amorphous InZnO_x (In/Zn = 5/1), O atom (of a hydroxyl; neighbours In at 2.18 Å (which has 6 O), In at 2.29 Å (6 O), In at 2.56 Å (6 O); H at 0.975 Å; 0.97 Å from the defect) at interstitial H (charge +1; as a hydroxyl; nearest metals Zn at 2.5 Å, In at 2.6 Å, In at 2.7 Å, In at 2.9 Å and In at 3.1 Å) by HSE06 on r2SCAN geometries (remark: such values missed their lab check; a learned potential made the glass) -> ¹⁷O QCC (C_Q) -5.83 MHz, quadrupolar asymmetry parameter ηQ 0.38
Ag (Fm3̄m), under uniaxial tension along [111], all other stress components relaxed by GGA-PBEsol (remark: the same calculation in r2SCAN missed its lab check; in r2SCAN an instability sets in before the peak) -> ideal tensile strength (ITS, first local maximum in true stress) 14.8 GPa
cubic BAs (F4̄3m), Ti replacing B (Ti_B), M_tot = 0 μ_B at q = +1, M_tot = 1 μ_B at q = 0, metastable state at q = 0 by HSE (remark: it has rearranged away from the named sites; such values missed their lab check) -> PL FWHM (0 K, electron capture, initial charge +1) 0.08 eV, full width at half maximum of the emission band at 0 K for hole capture at charge 0 0.13 eV
2H-phase MoSe₂ (P63/mmc) with 4.17% Ti-for-Mo substitution (dopant concentration 6.7×10²⁰ cm⁻³), periodically doped bulk layered solid, neutral dopants, cell held at the pristine r2SCAN+rVV10 size and shape, no spin-orbit interaction by LAK on r2SCAN+rVV10 geometries (remark: not checked against measurements) -> depth of EF below the valence-band edge for rigid undoped-host bands with the same hole count 0.402 eV, Fermi-level DOS of the undoped crystal in the rigid-band approximation (RBA) at the same hole density p 8.9e+21 per eV per cm³
bare NiAl(110), W atom (bonded to 6 Cl, and to 2 Ni and 2 Al of the surface) of intact adsorbed WCl6, coverage 1.08 per nm² by r2SCAN on r2SCAN+rVV10 geometries (remark: partly dissociated, with a bond stretched by over 18%; may be in another magnetic state; at best metastable, as a reacted form is lower) -> Bader charge on W in the ground state 1.65 e, Bader charge on W in the core-hole state, including the charge of the hole 1.26 e, ground-state μ_spin(W) 0.00 μ_B, W local magnetic moment (spin part, with core hole) 1.56 μ_B, gain in QTAIM electron population of the adsorbate due to the core hole (exaggerates the charge transfer) 1.25
Cl-terminated Si₀.₅Ge₀.₅(100)-(2×1) with one Cl per dimer atom, etch step (*Ge)GeCl3 + Cl2(g) → *GeCl + GeCl4(g) (Cl2 breaking the last Ge-Ge back bond; once the site has reacted with 2 Cl2), initial-state bond distances at the Ge site: 2.17, 2.17 and 2.19 Å to Cl, 2.57 Å to another Ge, with the 2.57 Å bond breaking, surface cell of 1.22 nm² by r2SCAN+rVV10 (remark: includes the strain of a crowded layer; may include the relief of strain in an etched pit; one random arrangement of the alloy) -> Δμ per cell along the outward normal (final minus initial surface, any gaseous product removed) 0.15 e Å
wurtzite ZnO, Ag-vacancy pair (Ag_Zn–V_O), net magnetization 0 μB (q = +1), 1 μB (q = 0) by r²SCAN (remark: one charge is never the lowest (negative U); such barriers missed their lab check, and real ones can be far lower) -> classical electron-capture energy barrier from the crossing of the configuration-coordinate curves, initial charge +1 0.02 eV, ΔEb for e⁻ capture (Marcus), initial charge state +1 0.01 eV, classical hole capture barrier at charge 0 from the configuration coordinate diagram 0.00 eV, ΔEb for h⁺ capture (Marcus), initial charge state 0 0.01 eV
amorphous Al2O3 between W(110) electrodes with 6.2 more O per nm², Al atom (bonded to 5 O at 1.81 to 1.94 Å; 2.3 Å from the defect's centre; 3.4 Å into the amorphous Al2O3 from the electrode's outer plane) at an O vacancy (3.8 Å into the amorphous Al2O3 from the electrode's outer plane) in a stack by r2SCAN ΔSCF (remark: atoms' shifts narrowly missed their lab check; one small model of the interface; the stack has a lower, rebuilt form; includes a wider rearrangement of the stack; a lower structure may be missing; a final state screened by an electron from the metal, up to 1 eV under the poorly screened one; the oxide's binding energies are probably too high) -> Fermi-level-referenced Al 2p binding energy (calibrated with one measured line) 76.02 eV
2H-MoSe2 (P63/mmc), interstitial K by HSE06 + a hydrogenic model with r2SCAN's band mass (remark: a lower state may be missing; this method missed its lab check) -> (0/+1) thermodynamic transition level above the valence band edge 1.36 eV, (0/+1) thermodynamic transition level below the conduction band edge 0.05 eV
hydroxylated (1̄11) face of monoclinic-phase HfO₂ with singly coordinated OH at 2.3 nm⁻² and bridging OH at 2.3 nm⁻², gain peak (mostly the O-H stretch of hydrogen-bonded OH bonded to two Hf; the highest in wavenumber of 3 such) in the infrared difference spectrum (after less before, reacting groups only, field normal to the surface, 20 cm-1 line width) of the step O-H* + TiCl4 → O-TiCl3* + HCl, computational cell 1.3 nm² in area by r2SCAN+rVV10 (remark: such values missed their lab check in r2SCAN+rVV10; the product may have lower forms) -> harmonic vibrational frequency 3588 cm^-1
Ti-terminated C49 TiSi2(010) / 7 atomic planes of Ta-terminated rock-salt TaN(111) / Ti-terminated C49 TiSi2(010) junction, written from the bottom layer up, lattice-matched with 8:12:8 surface cells, strains up to 2.9%, close-packed rows misoriented by 11° at the lower interface and 11° at the upper by r²SCAN (remark: an idealized interface) -> interlayer distance between the lower TiSi₂ and TaN 2.25 Å, shortest Si-N contact at the bottom TaN-on-TiSi₂ interface 3.31 Å, shortest Si-Ta contact at the bottom TaN-on-TiSi₂ interface 2.61 Å, shortest Ti-N contact at the bottom TaN-on-TiSi₂ interface 3.69 Å, shortest Ti-Ta contact at the bottom TaN-on-TiSi₂ interface 2.67 Å
amorphous In-Ga-Zn oxide (In:Ga:Zn = 5:1:6), In atom (bonded to 6 O; 3.31 Å from the defect) at an O vacancy with one H 2.6 Å away (charge -1; as H on metal; the missing O was bonded to 2 In and 2 Zn; the metals nearest to the vacant site are In at 1.6 Å, In at 1.9 Å, Zn at 2.6 Å, Zn at 2.7 Å and Zn at 2.9 Å) by LAK on r2SCAN geometries (remark: such values missed their lab check, which had only other elements; a learned potential made the glass; it may ionize in a larger cell; metals trap two of the electrons, and in HSE06 such forms are almost never as stable as charge +1; the sign means little, as η is near 1) -> QCC C_Q for In-115 -121 MHz
amorphous InZnO_x (In/Zn = 1/3), O atom (bonded to 2 In and 1 Zn; 3.86 Å from the defect) at an O vacancy (charge +2; the missing O was bonded to 1 In and 3 Zn; nearest metals Zn at 2.3 Å, Zn at 2.3 Å, Zn at 2.5 Å, In at 2.5 Å and Zn at 3.1 Å) by HSE06 on r2SCAN geometries (remark: such values missed their lab check; a learned potential made the glass; includes a lasting rearrangement of the glass) -> ¹⁷O QCC (C_Q) 5.78 MHz
anatase-phase TiO₂ (space group I41/amd) with 1.56% of the Ti atoms replaced by Sn (4.6×10²⁰ cm⁻³), periodic dopants in charge state q = 0, undoped lattice parameters from r2SCAN, w/o SOC by r²SCAN (remark: not checked against measurements) -> valence-band shift ΔEv relative to the undoped crystal, aligned at the host cores -0.005 eV, valence-band-edge spectral weight after doping 100 %, VBM weight on Sn 0.0 %, conduction-band shift ΔEc relative to the undoped crystal, aligned at the host cores 0.023 eV, spectral weight PKm(k) of the conduction band edge state 97 %, Sn contribution to the conduction band minimum 0.0 %
gaseous Hf(N(CH3)2)(CH3O)3 by ωB97X-D3(BJ) -> permanent electric dipole moment (μ) 0.34 D
wurtzite GaN (P63mc), Be on Ga's site next to Mn on Ga's site, charge +1, spin 1, about Cs symmetry, nucleus: Ga with 4 N at 1.93 to 2.03 Å, 3.22 Å from the atom with the most spin, mean of 2 alike by HSE (remark: the isotropic part lacks core polarization) -> gallium-69 hyperfine parameter along the principal axis of weakest coupling 21.3 MHz, gallium-69 hyperfine parameter along the principal axis of second-strongest coupling 21.4 MHz, principal value of A(⁶⁹Ga) with the greatest magnitude 25.5 MHz
W (Im3̄m), calcium impurity atoms dissolved by RPBE on r2SCAN geometries (remark: the same calculation in r2SCAN missed its lab check on differences between solutes) -> equilibrium vacancy-mechanism diffusion activation energy Q, measured from its lowest-energy site 4.52 eV
bare, unpassivated NiSi(010) (space group No. 62, Pnma setting, b shortest), O atom (bonded to C; O-C 1.16 Å; one of 3 alike) of intact adsorbed Ni(CO)4, adsorption density 0.89 nm⁻² by r2SCAN+rVV10 (remark: the thin slab distorts; the surface is metastable, as it has a lower form; partly dissociated, with a bond stretched by over 18%; at best metastable, as a reacted form is lower) -> z coordinate relative to the highest non-hydrogen atom of the slab without adsorbate 2.8 Å
tellurantimony (Sb₂Te₃), interstitial As atom (Asᵢ) by r2SCAN+rVV10 -> net atomic charge of As from Bader analysis, defect charge state +3 0.20 e
silanol-terminated SiO₂ (α-cristobalite, (101) face) with 4.9 single ≡Si–OH sites per nm², B atom (in a molecule with no bond to the surface; bonded to 3 N) of intact adsorbed B(NMe2)3, adsorption density 0.61 nm⁻² by HSE06 ΔSCF on r2SCAN+rVV10 geometries (remark: its lab check passed, but had no case like this) -> EB(B 1s) (adsorbate-free surface E_vac = 0, calibrated to one experimental line) 196.10 eV
cubic Y₂O₃, Hf-N pair (Hf_Y–N_O), charge -1, spin 1/2, on the Y site with 6 O at a mean 2.28 Å, about C1 symmetry, nucleus: Y with 6 O at 2.24 to 2.36 Å, 3.8 Å from the atom with the most spin by DD-PBE0 on HSE06 geometries -> atomic spin population (Voronoi partitioning) 0.145 electrons
Ru (P63/mmc), ordered alloy with V on 1 of 16 Ru sites, neutral Ru15V cell of symmetry P-6m2 by r²SCAN (remark: good to about 1 Å³) -> ΔV per V atom vs. the undoped host -0.4 Å³
R-3c α-Ga₂O₃ with 1.56% Ge_Ga (Ge concentration 6.5×10²⁰ cm⁻³), periodic dopants in charge state q = 0, undoped lattice parameters from r2SCAN, w/o SOC by r²SCAN (remark: not checked against measurements) -> n/ND 1
V₂N (P3̄1m), interstitial O atom (Oᵢ), other low-energy O position, neighbour shell 6 V/1 N, with host N displaced from ideal sites, 1.89 Å from the nearest ideal V site by r²SCAN (remark: not checked against measurements) -> E − E_ref (no ZPE, ref. = most stable site in r2SCAN, with O adjacent to 6 V + 2 N) 0.07 eV
β-Si₃N₄, Ge-Ge pair (Ge_Si–Ge_Si), net magnetization 0 μB (q = 0), 1 μB (q = -1) by HISS (remark: one charge is never the lowest (negative U); the pair isn't bound at some charges; the carrier changes its orbital on the way; from an extrapolated curve; such barriers missed their lab check, and real ones can be far lower) -> classical electron-capture energy barrier from the crossing of the configuration-coordinate curves, initial charge 0 0.25 eV, ΔEb for e⁻ capture (Marcus), initial charge state 0 0.26 eV
hafnon (HfSiO₄), F-P pair (F_O–P_Si), charge +1, spin 1/2, about Cs symmetry, nucleus: P with 3 O at 1.54 Å, part of the defect and with the most spin by HSE (remark: this charge is never the stable one; the isotropic part lacks core polarization) -> isotropic ³¹P hyperfine coupling constant 2443 MHz, ³¹P anisotropic hyperfine coupling constant b (A∥ = a + 2b) 174 MHz
amorphous multicomponent oxide with In, Ga and Zn cations in a mole ratio of 1:3:2, O atom (bonded to 2 Ga and 2 Zn; to 2 Ga and 1 Zn without the defect; 3.16 Å from the defect) at an O vacancy holding one H (charge +1; as H on metal; the missing O was bonded to 2 In, 1 Ga and 1 Zn; nearest metals In at 2.0 Å, Zn at 2.1 Å, In at 2.4 Å, Ga at 3.0 Å and Ga at 3.3 Å) by LAK on r2SCAN geometries (remark: such values missed their lab check; a learned potential made the glass; the sign means little, as η is near 1) -> ¹⁷O QCC (C_Q) -1.50 MHz
fluorinated alpha-Al₂O₃(0001), 15.3 F/nm², ligand transfer F* + Zn(C2H5)2 → C2H5* + ZnF(C2H5), which hands C2H5 to a top Al atom (originally bonded to 3 O and 3 F), periodic surface cell, 1.37 nm² in area by r2SCAN+rVV10 (remark: not checked against measurements) -> binding energy of the reactant on the surface before reaction (negative if bound) -0.41 eV, E_rxn, isolated reactants to isolated products 1.97 eV, reaction energy with products still adsorbed, relative to the separated reactants 1.00 eV, desorption energy of the gaseous reaction product 0.97 eV
initially bare TiN(100), after 5.6 exchanges per nm² of N for O, one impact of a neutral 25 eV Ar atom, at normal incidence, aim 0.1 Å from the highest Ti, passing 0.10 Å from Ti 0.2 Å beneath the top and 1.94 Å from N at the top, slab at T = 0 K, depths relative to the highest host atom (positive below, negative above) by r2SCAN molecular dynamics (remark: one trajectory, not a mean) -> projectile depth at 1.2 fs -4.02 Å, projectile depth at 7.1 fs -3.37 Å, projectile depth at 13 fs -2.72 Å, projectile depth at 18.9 fs -2.07 Å, projectile depth at 24.9 fs -1.46 Å, projectile depth at 28.7 fs -1.17 Å
amorphous In-Zn oxide (In:Zn = 2:1), In atom (neighbours O at 2.13, 2.14, 2.18, 2.23 and 2.24 Å; H at 1.95 Å; nearest metal Zn at 3.29 Å; 1.95 Å from the defect) at an O vacancy holding one H (charge -1; as H on metal; the missing O was bonded to 4 In; nearest metals In at 2.0 Å, In at 2.2 Å, In at 2.3 Å, In at 2.6 Å and Zn at 3.5 Å) by HSE06 ΔSCF on r2SCAN geometries (remark: not checked against measurements; a learned potential made the glass; it may ionize in a larger cell; metals trap two of the electrons, and in HSE06 such forms are almost never as stable as charge +1; without the cell's charged background, about 0.2 eV higher per unit of positive charge) -> In 3d core-level binding energy shift relative to the In average in the defect-free film -0.25 eV
reaction HfCp2Cl* → HfCpCl* + (Cp)* on Si-terminated HfSi(210) (axes b < c < a) by RPBE//rev-vdW-DF2 -> energy barrier for the surface reaction from the adsorbed initial state 0.21 eV
Ta2C (P-3m1), Sn migration by the vacancy mechanism, on Ta's site, paired with a vacancy of Ta, rich limits set by the pure elements or spontaneous vacancies, ignoring other compounds by PBEsol on r2SCAN geometries (remark: the same calculation in r2SCAN missed its lab check; diffusion in real samples may be far faster) -> Q with thermal equilibrium vacancies (Ta-rich limit) 8.75 eV, Q with thermal equilibrium vacancies (C-rich limit) 7.75 eV